First-principles data

LAK with a full core hole on r2SCAN geometries run on low-density non-crystalline InGaZnO₄ (mass density 5.24 g/cm³), O atom (neighbours Ga at 1.82 Å (which has 4 O), Zn at 1.99 Å (5 O), In at 2.05 Å (6 O)), no defects, quench #5, broadening = 1 eV, energy calibrated to expt. ZnO peak (remark: such values missed their lab check; a learned potential made the glass) finished: E_peak (O K-edge XAS, peak 5 of 5) = 545.4 eV
r2SCAN with half a core hole run on amorphous In-Zn-O with In:Zn = 1:2, O atom (neighbours Zn at 1.97 Å (which has 4 O), Zn at 2.01 Å (4 O), In at 2.15 Å (6 O), Zn at 2.20 Å (4 O); 3.18 Å from the defect) at an O vacancy (charge 0; the missing O was bonded to 2 In and 2 Zn; nearest metals In at 1.7 Å, Zn at 2.1 Å, Zn at 2.4 Å, In at 2.6 Å and Zn at 3.2 Å), broadening = 1 eV, energy calibrated to expt. ZnO peak (remark: such values missed their lab check; a learned potential made the glass; it may ionize in a larger cell) finished: E_peak (O K-edge XAS, peak 5 of 5) = 543.4 eV
r2SCAN with half a core hole run on amorphous In-Zn-O with In:Zn = 1:1, O atom (neighbours Zn at 1.92 Å (which has 4 O), In at 2.09 Å (6 O), In at 2.13 Å (5 O)), no defects, quench #7, broadening = 1 eV, energy calibrated to expt. ZnO peak (remark: such values missed their lab check; a learned potential made the glass) finished: E_peak (O K-edge XAS, peak 5 of 5) = 546.5 eV
r2SCAN with half a core hole run on amorphous In-Zn-O with In:Zn = 5:1, O atom (neighbours In at 2.08 Å (which has 6 O), In at 2.22 Å (6 O), Zn at 2.25 Å (5 O), In at 2.27 Å (6 O)), no defects, quench #2, broadening = 1 eV, energy calibrated to expt. ZnO peak (remark: such values missed their lab check; a learned potential made the glass) finished: E_peak (O K-edge XAS, peak 5 of 5) = 543.2 eV
LAK with a full core hole on r2SCAN geometries run on amorphous In-Ga-Zn oxide (In:Ga:Zn = 2:3:1), O atom (neighbours Ga at 1.84 Å (which has 4 O), In at 2.20 Å (6 O), In at 2.21 Å (5 O)), defect-free, quenched sample 6, 1 eV broadening, energy scale calibrated to ZnO's measured peak (remark: such values missed their lab check; a learned potential made the glass) finished: E_peak (O K-edge XAS, peak 5 of 5) = 545.1 eV
r2SCAN with a full core hole run on amorphous In-Zn oxide (In:Zn = 2:1), O atom (neighbours Zn at 2.06 Å (which has 4 O), In at 2.12 Å (5 O), In at 2.16 Å (5 O), In at 2.52 Å (6 O); 1.9 Å from the defect) at an O vacancy (charge +2; the missing O was bonded to 3 In; nearest metals In at 1.9 Å, In at 2.2 Å, In at 2.5 Å, In at 3.0 Å and In at 3.2 Å), 1 eV broadening, energy scale calibrated to ZnO's measured peak (remark: such values missed their lab check; a learned potential made the glass) finished: E_peak (O K-edge XAS, peak 5 of 5) = 546.2 eV
LAK with a full core hole on r2SCAN geometries run on amorphous Ga-Zn-O with Ga:Zn = 5:1, O atom (neighbours Ga at 1.79 Å (which has 4 O), Zn at 1.94 Å (5 O), Ga at 1.97 Å (6 O)), no defects, quench #3, broadening = 1 eV, energy calibrated to expt. ZnO peak (remark: such values missed their lab check; a learned potential made the glass) finished: E_peak (O K-edge XAS, peak 5 of 5) = 547.0 eV
r2SCAN with a full core hole run on amorphous In-Ga-Zn-O (In:Ga:Zn = 1:3:2), O atom (neighbours Ga at 1.87 Å (which has 4 O), Zn at 2.02 Å (5 O), Zn at 2.04 Å (4 O)), no defects, quench #7, broadening = 1 eV, energy calibrated to expt. ZnO peak (remark: such values missed their lab check; a learned potential made the glass) finished: E_peak (O K-edge XAS, peak 5 of 6) = 544.3 eV, E_peak (O K-edge XAS, peak 6 of 6) = 547.1 eV
LAK with a full core hole on r2SCAN geometries run on amorphous In-Ga-Zn oxide (In:Ga:Zn = 3:2:1), O atom (neighbours Ga at 1.84 Å (which has 4 O), In at 2.11 Å (6 O), In at 2.14 Å (5 O); 2.73 Å from the defect) at an O vacancy (charge 0; the missing O was bonded to 1 In and 2 Ga; nearest metals In at 1.7 Å, Ga at 1.8 Å, Ga at 2.6 Å, Ga at 3.1 Å and In at 3.8 Å), 1 eV broadening, energy scale calibrated to ZnO's measured peak (remark: such values missed their lab check; a learned potential made the glass) finished: E_peak (O K-edge XAS, peak 5 of 5) = 546.7 eV
r2SCAN with half a core hole run on amorphous In-Ga-O with In:Ga = 1:1, O atom (neighbours Ga at 1.85 Å (which has 4 O), In at 2.10 Å (5 O), In at 2.18 Å (6 O); 3.98 Å from the defect) at an O vacancy (charge +2; the missing O was bonded to 3 Ga; nearest metals Ga at 2.0 Å, Ga at 2.2 Å, Ga at 2.3 Å, Ga at 3.2 Å and In at 3.5 Å), broadening = 1 eV, energy calibrated to expt. ZnO peak (remark: such values missed their lab check; a learned potential made the glass) finished: E_peak (O K-edge XAS, peak 5 of 5) = 544.0 eV
r2SCAN with a full core hole run on Ga₂O₃ (amorphous), O atom (neighbours Ga at 1.76 Å (which has 4 O), Ga at 1.83 Å (5 O)), no defects, quench #5, broadening = 1 eV, energy calibrated to expt. ZnO peak (remark: such values missed their lab check; a learned potential made the glass) finished: E_peak (O K-edge XAS, peak 5 of 5) = 545.7 eV